DFT results

Crystal	Space group	Case	Method	Remark	RPBE adsorption energy of H relative to that of O [eV]
LaCu5Sn	P63/mmc	slab: large	RPBE	+0.99 eV on another face	1.22